Simulation summary

r2SCAN+rVV10 predicts that Mn2Te2Se (P-3m1) has a density of 6.25 g/cm³, an E$_{compound}$ − E$_{competing}$ phases of 10 meV/atom and a cohesive energy per atom of 3.53 eV/atom.

r2SCAN gives RhBF$_6$ (#2) a density of 3.64 g/cm³, an E$_{compound}$ − E$_{competing}$ phases of 11 meV/atom and a cohesive energy per atom of 4.51 eV/atom.

r2SCAN+U+rVV10 predicts that Mn7OF12 (P-4) has a density of 1.80 g/cm³ and an E$_{compound}$ − E$_{competing}$ phases of 297 meV/atom.

r2SCAN gives BaCu$_4$N$_2$ (#65) a density of 6.11 g/cm³, an E$_{compound}$ − E$_{competing}$ phases of 197 meV/atom, a cohesive energy per atom of 3.98 eV/atom and a density of states at the Fermi energy of 0.14 per eV per atom.